GaNi₃Pt₄ (I4/mmm, tetragonal) by r²SCAN (remark: doubtful) → heat of formation -0.29 eV per atom
Pd₄Co₂Fe₂As₃P (Fmm2, orthorhombic) by MACE-MPA-0 (machine-learned potential) → heat of formation -0.38 eV per atom